Computed values

Formula, Symmetry, System, Method, Remark, Result
diamond (C), -, iron at a substitutional site, DD-RSH-CAM, this method missed its lab check, upper limit of the stable charge-state range 1 e; lowest stable net charge -1 e
trigonal Te, #152, sodium interstitial, HSE06, a lower state may be missing; this method missed its lab check, upper limit of the stable charge-state range 1 e; lowest stable net charge 0.00 e
4H-SiC, -, "carbon-site germanium, 2b site, CN = 4 (Si), d_avg = 1.88 Å", DD-RSH-CAM, a charge may not be stable, upper limit of the stable charge-state range 2 e
2H-WSe2, -, boron interstitial, DD-RSH-CAM, a lower state may be missing; this method missed its lab check, upper limit of the stable charge-state range 1 e; lowest stable net charge -1 e
MgAl2O4 spinel, #227, magnesium-site germanium, r²SCAN with HSE06 band edges, a further charge may be stable, upper limit of the stable charge-state range 2 e; lowest stable net charge 0.00 e
zinc-blende GaAs, -, cobalt interstitial, HSE06, a lower state may be missing; a further charge may be stable; this method missed its lab check, upper limit of the stable charge-state range 1 e; lowest stable net charge 0.00 e
zinc-blende AlP, F-43m, C on Al's site, HSE06, a lower state may be missing; a further charge may be stable; this method missed its lab check, upper limit of the stable charge-state range 1 e
monoclinic As2Te3, -, "arsenic-site hafnium, Wyckoff position 4i, 6-fold coordinated by Te, average bond length 2.87 Å", r²SCAN+rVV10 with HSE06 band edges, this method missed its lab check, upper limit of the stable charge-state range 1 e; lowest stable net charge 0.00 e
wurtzite CdSe, -, fluorine interstitial, r²SCAN+rVV10 with HSE06 band edges, a lower state may be missing; a charge may not be stable; a further charge may be stable, upper limit of the stable charge-state range 1 e; lowest stable net charge -1 e
MgO, #225, magnesium-site vanadium, r²SCAN with HSE06 band edges, this method missed its lab check, upper limit of the stable charge-state range 3 e; lowest stable net charge 0.00 e
2H-MoS2, -, nitrogen interstitial, DD-RSH-CAM, a lower state may be missing; this method missed its lab check, upper limit of the stable charge-state range 0.00 e; lowest stable net charge -1 e
cubic Sc2O3, Ia-3, "Sn on Sc's site, on the 8a site with 6 O neighbours at a mean 2.12 Å", r²SCAN with HSE06 band edges, this method missed its lab check, upper limit of the stable charge-state range 1 e; lowest stable net charge -1 e
trigonal LiNbO3, -, niobium-site carbon, r²SCAN with HSE06 band edges, this method missed its lab check, upper limit of the stable charge-state range 3 e; lowest stable net charge -1 e
HfZrO4, P-1, "Cr on Zr's site, an ordered alloy", DD-RSH-CAM, a charge may not be stable; this method missed its lab check, upper limit of the stable charge-state range 2 e
sphalerite ZnSe, -, zinc-site germanium, DD-RSH-CAM, a further charge may be stable, upper limit of the stable charge-state range 2 e; lowest stable net charge 0.00 e
bixbyite In2O3, Ia-3, "Si on In's site, on the 8a site with 6 O neighbours at a mean 2.18 Å", HSE06, a further charge may be stable; this method missed its lab check, upper limit of the stable charge-state range 1 e; lowest stable net charge 0.00 e
Si2ON2, Cmc21, Y on Si's site, r²SCAN with HSE06 band edges, this method missed its lab check, upper limit of the stable charge-state range 3 e; lowest stable net charge -1 e
alpha-TeO2, P41212, Sn on Te's site, HSE06, a further charge may be stable, upper limit of the stable charge-state range 0.00 e; lowest stable net charge -2 e
alpha-quartz SiO2, P3221, interstitial Li, HSE06, a lower state may be missing; a further charge may be stable; this method missed its lab check, upper limit of the stable charge-state range 1 e; lowest stable net charge 0.00 e
diamond-cubic Ge, Fd-3m, In on Ge's site, HSE06, this method missed its lab check, upper limit of the stable charge-state range 0.00 e; lowest stable net charge -1 e
YAl3N4, Cm, "Zn on Y's site, an ordered alloy", DD-RSH-CAM, a further charge may be stable; this method missed its lab check, upper limit of the stable charge-state range 1 e; lowest stable net charge -1 e
inverse spinel Zn2SnO4, #91, "zinc-site gadolinium, Wyckoff position 4c, coordinated by 4 O at an average distance of 1.99 Å", DD-RSH-CAM, a further charge may be stable; this method missed its lab check, upper limit of the stable charge-state range 1 e; lowest stable net charge 0.00 e
baddeleyite-type HfO2, -, hafnium-site cobalt, DD-RSH-CAM, this method missed its lab check, upper limit of the stable charge-state range 1 e; lowest stable net charge -2 e
cubic Y2O3, Ia-3, "Ce on Y's site, on the 8a site with 6 O neighbours at a mean 2.28 Å", HSE06, not checked against measurements, upper limit of the stable charge-state range 1 e
monoclinic As2Se3, #14, magnesium interstitial, DD-RSH-CAM, a further charge may be stable; a lower state may be missing; this method missed its lab check, upper limit of the stable charge-state range 2 e; lowest stable net charge 0.00 e
Y3Al5O12 garnet, -, "aluminum-site boron, Wyckoff 24d, CN = 4 (O), d_avg = 1.77 Å", HSE06, the carriers may be the host's own; a charge may not be stable, upper limit of the stable charge-state range 2 e
GaAl7N8, #8, "gallium-site molybdenum, chemically ordered alloy", DD-RSH-CAM, -, upper limit of the stable charge-state range 3 e; lowest stable net charge -2 e
InAl7N8, Cm, "interstitial Fe, an ordered alloy", r²SCAN with HSE06 band edges, a lower state may be missing, upper limit of the stable charge-state range 3 e; lowest stable net charge 0.00 e
CuAu-I GaAlAs2, -, "arsenic-site silicon, chemically ordered alloy", HSE06, not checked against measurements, upper limit of the stable charge-state range 0.00 e; lowest stable net charge -1 e
wurtzite GaN, #186, lithium interstitial, HSE06, a lower state may be missing; this method missed its lab check, upper limit of the stable charge-state range 1 e; lowest stable net charge 0.00 e
wurtzite AlN, P63mc, Mn on Al's site, HSE06, this method missed its lab check, upper limit of the stable charge-state range 2 e; lowest stable net charge -1 e
cubic AlAs, -, aluminum-site zinc, r²SCAN with HSE06 band edges, a further charge may be stable; this method missed its lab check, upper limit of the stable charge-state range 0.00 e; lowest stable net charge -1 e